First-principles data

At the r2SCAN+rVV10 level, lone lithium atom on a free-standing one-layer 1T-PtSe2 membrane with one missing Se atom in the top face (remark: this method missed its lab check) shows a binding strength at the deepest site, measured from the isolated atom (positive if bound) of 2.86 eV, a penetration transition-state energy vs. free atom of -1.68 eV, a relative energy of the deepest site (zero: Li atom in its bulk) of -1.24 eV, a transition-state energy of through-layer migration, bulk lithium as reference of -0.06 eV, an energy at the most stable site relative to an adatom on the pristine sheet of -0.77 eV and an energy of the penetration transition state referenced to the adatom on the pristine sheet of 0.41 eV. At the r2SCAN molecular dynamics level, a knocked-on germanium atom in cubic Ge (germanium) in Fd-3m (bonded to 4 Ge, 144-atom cell at 0 K, kicked along [0.69 1 -0.38], 54° from pointing at a bonded neighbour, on a line that passes 1.3 Å from the Ge atom 4.5 Å ahead, one trajectory after a recoil of 27.1 eV) shows a PKA kinetic energy at t = 5.3 fs of 26.21 eV, a PKA kinetic energy at t = 8.01 fs of 25.33 eV, a PKA kinetic energy at t = 12.16 fs of 23.94 eV, a PKA kinetic energy at t = 17.87 fs of 22.57 eV, a PKA kinetic energy at t = 26.72 fs of 20.69 eV and a PKA kinetic energy at t = 39.68 fs of 14.50 eV. According to PBE0-D3(BJ)//ωB97X-D3(BJ), the gas-phase ion-pair formation e⁻ + Mo(CO)3(CNMe) → Mo(CO)2(CNMe)⁻ + CO⁺ + e⁻ (CNMe: methyl isocyanide) (remark: not checked against measurements) has a thermochemical threshold Eth(0 K) of 14.93 eV. At the r2SCAN on r2SCAN+rVV10 geometries level, a surface Ir atom (bonded to 9 Ir, and to 2 Si of the adsorbate; 0.1 Å above the adsorbate-free surface's top heavy atom) beside reacted Si2H6 (split into H2Si2 (on Ir) and 4 × H (on Ir)) on pristine iridium (111) substrate (coverage 0.98 per nm²) (remark: other products may be lower) shows a ground-state Bader charge of Ir of -0.81 e and a net Bader charge of the core-ionized iridium atom, core-hole charge included of -0.86 e. According to r2SCAN ΔSCF on r2SCAN+rVV10 geometries, a C atom (bonded to O and 2 C, and to W of the surface; one of 2 alike) of intact adsorbed hexafluoroacetylacetone (enol) on pristine tungsten (110) substrate (coverage 0.88 per nm²) (remark: its lab check passed, but had no case like this) has a C 1s BE (vs. EF, one-point calibration to experiment) of 285.59 eV. According to r2SCAN+rVV10 on rescaled rev-vdW-DF2 geometries, In occupying a single Si vacancy 4.2 Å below the MnP-type RhSi(011) surface with Si termination (axes b < a < c) (remark: the same calculation in rev-vdW-DF2 missed its lab check on pure metals) has a substitution energy of In for Si (In referenced to gas-phase InH3 minus 3/2 H2, Si to solid Si) of 0.06 eV. According to r2SCAN meta-GGA, Mg-doped wurtzite ZnO with Mg on 4.17% of cation sites (stress-free, one quasi-random Zn46Mg2O48 cell, uniform polarization reversal through the layered hexagonal structure) has a spontaneous polarization Ps (half the switched charge along c) of 84.6 μC/cm². At the rev-vdW-DF2 level, SiO on the Al/Ir-terminated (110) surface of IrAl (remark: this method missed its lab check; a pose that displaces a surface atom is lower) shows an energy of adsorption (negative = exothermic) of -2.78 eV and a formation energy relative to H2O(g), SiH4(g) and H2(g) of -1.47 eV. At the PBE0-D3(BJ)//ωB97X-D3(BJ) level, the gas-phase dissociation SiCl3(OMe) → SiCl3 + OCH3 (remark: not checked against measurements) shows a D_0 of 4.71 eV. At the RPBE//rev-vdW-DF2 level, monoclinic Nb6C5 in C2/m (remark: not checked against measurements) shows an E_f of -0.60 eV per atom. At the RPBE//rev-vdW-DF2 level, CH3CH2CH2CH* → CH3CH2CH2C* + H* on Al/Sc-terminated Al3Sc(111) shows an energy barrier for the surface reaction from the adsorbed initial state of 1.29 eV. At the HSE06 ΔSCF on r2SCAN geometries level, an O atom (neighbours Zn at 1.87 Å (which has 3 O), In at 2.09 Å (5 O), In at 2.10 Å (5 O)) in a-InGaZnO4 (low density, 4.75 g/cc) (defect-free, quenched sample 4) (remark: not checked against measurements; a learned potential made the glass) shows an EB(O 1s) − ⟨EB(O 1s, defect-free film)⟩ of -0.09 eV. According to HISS, O-deficient site (V_O) with added N close to the a-HfO2/a-InGaZn4O7 interface (1.8 Å into the amorphous InGaZn4O7 from interface 1) (remark: one site in one model; a lower structure may be missing; not checked against measurements) has an Eb(N) at EF = EC of a-InGaZn4O7 (vs. free N atom, Eb > 0 means bound) of 3.71 eV. At the transition-state theory on r2SCAN+rVV10 level, the reaction AlMe2(OiPr) → AlMe(OiPr)* + Me* (AlMe2(OiPr) = isopropoxodimethylaluminium) on bare Co(0001) (0.84 nm² cell, gas at 10 Pa) (remark: this method missed its lab check on sticking probabilities; no saddle was found) shows a log10(forward TOF / s⁻¹) at 250 °C, without the back reaction of 4.3. At the a collision-limit estimate on ωB97M(2)//PBE0-D3(BJ) level, the gas-phase reaction AlF3(C2H4) → AlF3 + C2H4 (remark: not checked against measurements) shows a log10 of an upper bound on the high-pressure rate constant in s⁻¹ at 200 °C of 9.3, a log10 of an upper bound on the high-pressure rate constant in s⁻¹ at 300 °C of 10.5 and a log10 of an upper bound on the high-pressure rate constant in s⁻¹ at 400 °C of 11.4. At the r2SCAN meta-GGA level, ZrO2 in space group Pca2₁ (No. 29) ((111) film at -3% biaxial strain) (remark: not checked against measurements) shows a direction-averaged clamped-strain static permittivity of 24.4, a clamped out-of-plane dielectric constant of the film (static) of 26.2, a direction-averaged optical permittivity of 5.05, a static relative permittivity εr along the long axis a at constant strain of 20.4, a constant-strain static dielectric constant, b-axis component of 25.2 and a κ along the polar axis c (static, fixed strain) of 27.8. At the rev-vdW-DF2 level, the reaction SiHN(C(CH3)(NCH3))(CH3)* → Me-amd* + SiH* on Sc/Si-terminated ScSi(010) (axes c < a < b) (Me-amd: N,N'-dimethylacetamidinate) (remark: this method missed its lab check; the program warned about an electronic state) shows an energy barrier for the surface reaction from the adsorbed initial state of 0.04 eV. At the ωB97X-D3(BJ) level, the transition state of the gas-phase protolysis TaBr5 + N2H4 → Ta(NH2NH)Br4 + HBr (singlet path, step 1 of 2) shows an imaginary frequency ν‡ (absolute value) of 44 cm^-1, a d(Br–H) of the additional bond between the reactants of 2.17 Å, a bond order (Mayer) of the additional Br···H bonding interaction between the reactants of 0.22 and an overall charge on the first reactant's atoms by Hirshfeld (stockholder) partitioning of -0.37 e. At the r2SCAN meta-GGA level, an ordered alloy with Ga substituting for 1 of 6 Al atoms in AlN (aluminum nitride) in P6_3mc (wurtzite structure, neutral Al5GaN6 cell of symmetry P31m, in shear on (10-10) along [-12-10], other stresses relaxed) (remark: not checked against measurements; earlier instabilities weren't tested) shows a theoretical strength in shear τth (first local maximum of the Cauchy stress) of 20.3 GPa, an engineering shear strain γ at the ideal shear strength of 24.5 % and a relative change in theoretical shear strength compared with the undoped material of 2.1 %. According to ωB97M-V//ωB97X-D3(BJ), gaseous H2SO4 (name: sulfuric acid) has a cation relaxation energy (E_relaxed − E_neutral geometry) of -0.90 eV. According to CCSD(T)//ωB97X-D3(BJ), the gas-phase electron-impact dissociative ionization C2F3Br + e⁻ → Br⁺ + C2F3 + 2e⁻ (parent molecule: bromotrifluoroethylene) has a thermochemical threshold Eth(0 K) of 15.14 eV. According to HSE06 on r2SCAN geometries, low-density a-SiO2 with one extra Zn atom (charge 0, mean over cells) (remark: not checked against measurements; the glass is a bond-switching model) has a migration barrier over 10 Å from the lowest-energy site of 0.39 eV. At the ωB97M-V/SMD//B3LYP-D4 with no outer waters level, the aqueous half-reaction [VO2F2]⁻ + H2O + H⁺ + e⁻ ⇌ [VOF2(OH)(H2O)]⁻ (remark: this method missed its lab check; the method's mean absolute error on like measurements is 0.49 V) shows a standard redox potential (vs. SHE) of 0.64 V. At the HSE06-D3(BJ)//r2SCAN+rVV10 level, the etch step (*N)3Si(NH2) + H2O(g) → (*N)3Si(OH) + NH3(g) (H2O replacing NH2) on amorphous Si3N4 substrate covered with NH2 at 4.3 per nm² and NH at 4.3 per nm² (at the Si that starts bonded to N at 1.72, N at 1.75, N at 1.77 and N at 1.77 Å, whose 1.72 Å bond breaks, 1.16 nm² cell) (remark: not checked against measurements; its edge-sharing tetrahedra may be unusually reactive; one patch of a glass that a learned potential made; one site of one small amorphous model; the surface is metastable, as it has a lower form) shows a reaction energy ΔEr (free reactants → free products) of -0.49 eV, an E(adsorbed products) − E(separated reactants) of -0.73 eV and a desorption energy E_des of the volatile product of 0.24 eV.